{"formula": "MgAlSi", "sg": "Pnma", "case": "(100)-oriented surface, terminated by Mg over Al", "xc": "r2SCAN", "half the trace of the surface stress tensor (tensile positive) [N/m]": 1.5}